Simulation summary

* Au1 Na2 Sb1 (Cmcm, No. 63): Boltzmann equation in r2SCAN share of the lattice thermal conductivity that is tunnelling between modes at 300 K by the Boltzmann equation in r2SCAN 16.43 %, ratio of the best direction's lattice thermal conductivity to the worst's at 300 K by the Boltzmann equation in r2SCAN 1.45, lattice thermal conductivity in its worst direction at 300 K by the Boltzmann equation in r2SCAN 0.62 W/(m K), mean width of the phonons, as a share of their frequency, at 300 K by the Boltzmann equation in r2SCAN 7.29 %, mean lattice thermal conductivity at 300 K by the Boltzmann equation in r2SCAN 0.76 W/(m K)
* tetradymite-type Sb2Te2Se: Boltzmann equation in r2SCAN+rVV10 share of the lattice thermal conductivity that is tunnelling between modes at 300 K by the Boltzmann equation in r2SCAN 8.46 %, ratio of the best direction's lattice thermal conductivity to the worst's at 300 K by the Boltzmann equation in r2SCAN 3.73, lattice thermal conductivity in r2SCAN with dispersion forces at 300 K in the worst direction 0.681 W/(m K), mean width of the phonons, as a share of their frequency, in r2SCAN with dispersion forces at 300 K 3.4 %, mean lattice thermal conductivity at 300 K by the Boltzmann equation in r2SCAN 1.92 W/(m K)
* Ga1 O3 Si1 (P-31m, No. 162): Boltzmann equation in r2SCAN share of the lattice thermal conductivity that is tunnelling between modes at 300 K by the Boltzmann equation in r2SCAN 1.02 %, ratio of the best direction's lattice thermal conductivity to the worst's at 300 K by the Boltzmann equation in r2SCAN 1.66, lattice thermal conductivity in its worst direction at 300 K by the Boltzmann equation in r2SCAN 30.01 W/(m K), mean width of the phonons, as a share of their frequency, at 300 K by the Boltzmann equation in r2SCAN 0.72 %, mean lattice thermal conductivity in r2SCAN at 300 K 43.1 W/(m K)
* dolomite-type BaTi(BO3)2: Boltzmann equation in r2SCAN share of the lattice thermal conductivity that is tunnelling between modes at 300 K by the Boltzmann equation in r2SCAN 17.76 %, ratio of the lattice thermal conductivity in r2SCAN at 300 K in the best direction to that in the worst 3.75, lattice thermal conductivity in r2SCAN at 300 K in the worst direction 0.97 W/(m K), mean width of the phonons, as a share of their frequency, in r2SCAN at 300 K 4.8 %, mean lattice thermal conductivity at 300 K by the Boltzmann equation in r2SCAN 2.74 W/(m K)